PBE+D3(BJ) gives CdSnO2 in I4mm a lowest optical phonon at the zone centre (negative if imaginary) of 116.6 cm⁻¹. DFT (PBEsol) predicts that Ca2TiSnO6 in I4/m (on the lattice of Sr2TiSnO6) has a lowest optical phonon at the zone centre (negative if imaginary) of -142.6 cm⁻¹, a mean electronic relative permittivity of 5.101, a long-wavelength refractive index (mean over directions) of 2.259 and a birefringence (extraordinary less ordinary index) of 0.029. r2SCAN meta-GGA gives Sc2AlN3 in I4/mmm (uniaxially strained by +3% along [110], zero transverse strain) a lowest optical phonon at the zone centre (negative if imaginary) of -189.5 cm⁻¹. optB88-vdW gives rhombohedral tungsten disulfide (under biaxial strain of -1% in the (10-10) plane) a lowest optical phonon at the zone centre (negative if imaginary) of 290.2 cm⁻¹. DFT (PBE) predicts that CdZnS2 in P-4m2 has a lowest optical phonon at the zone centre (negative if imaginary) of 69.60 cm⁻¹, a mean electronic relative permittivity of 6.125 and a long-wavelength refractive index (mean over directions) of 2.475. MACE-MPA-0 (machine-learned potential) predicts that Hf2NSe in Pmm2 has a lowest optical phonon at the zone centre (negative if imaginary) of 77.35 cm⁻¹. PET-OMat-S (machine-learned potential) gives GaP in P63mc (on the lattice of InP) a lowest optical phonon at the zone centre (negative if imaginary) of 82.10 cm⁻¹. PET-MAD-S 1.6 (machine-learned potential) gives TiNbRu2 in Fm-3m a lowest optical phonon at the zone centre (negative if imaginary) of 188.9 cm⁻¹. PET-MAD-S 1.6 (machine-learned potential) predicts that Hf4NbN5 in I4/mmm has a lowest optical phonon at the zone centre (negative if imaginary) of 56.43 cm⁻¹. GFN1-xTB (tight binding) gives Bi2Te3 (bismuth telluride) in R-3m ((0001) in-plane biaxial strain of +2.4%, no out-of-plane cell relaxation) a lowest optical phonon at the zone centre (negative if imaginary) of 42.55 cm⁻¹. MACE-MPA-0 (machine-learned potential) gives HfZr2NbO8 in R-3m a lowest optical phonon at the zone centre (negative if imaginary) of 77.79 cm⁻¹. PBE+D3 predicts that MgCdZnO3 in P3m1 has a lowest optical phonon at the zone centre (negative if imaginary) of 49.24 cm⁻¹. SevenNet-0+D3(BJ) (machine-learned potential) gives ordered CdS0.5Se0.5 in R3m a lowest optical phonon at the zone centre (negative if imaginary) of 29.48 cm⁻¹. SevenNet-0 (machine-learned potential) predicts that a sheet of C has a lowest optical phonon at the zone centre (negative if imaginary) of 848.1 cm⁻¹. DFT (PBE) gives Ca4BiAs in I4mm (1.5 GPa) a lowest optical phonon at the zone centre (negative if imaginary) of 69.80 cm⁻¹. DFT (PBEsol) predicts that ordered Ge0.75Si0.25 in P-6m2 (uniaxially strained by +3% along [0001], zero transverse strain) has a lowest optical phonon at the zone centre (negative if imaginary) of 52.68 cm⁻¹. DFT (PBEsol) predicts that a 2D form of GeBi2Te4 (isotropic in-plane strain of -1.6%) has a lowest optical phonon at the zone centre (negative if imaginary) of 31.90 cm⁻¹. Stillinger-Weber (force field) predicts that ordered Cd0.5Zn0.5S0.75Se0.25 in P3m1 has a lowest optical phonon at the zone centre (negative if imaginary) of 30.85 cm⁻¹. SevenNet-l3i5 (machine-learned potential) predicts that LiBiO3 (lithium bismuthate) in R-3 has a lowest optical phonon at the zone centre (negative if imaginary) of 81.64 cm⁻¹. PET-MAD-S 1.6+D3(BJ) (machine-learned potential) predicts that ZnSnO3 (zinc metastannate) in R3m has a lowest optical phonon at the zone centre (negative if imaginary) of 129.6 cm⁻¹. DFT (PBEsol) predicts that ordered LiCl0.8Br0.2 in I4/mmm has a lowest optical phonon at the zone centre (negative if imaginary) of 64.13 cm⁻¹. PBE+D3(BJ) predicts that ordered WS1.75Se0.25 in P3m1 (under biaxial strain of +1.6% in the (0001) plane) has a lowest optical phonon at the zone centre (negative if imaginary) of 18.90 cm⁻¹. SevenNet-0 (machine-learned potential) gives a 2D form of FeS (iron(II) sulfide) (fixed FeSe cell) a lowest optical phonon at the zone centre (negative if imaginary) of 158.9 cm⁻¹. rev-vdW-DF2 predicts that Ga4C in P-43m has a lowest optical phonon at the zone centre (negative if imaginary) of 37.64 cm⁻¹.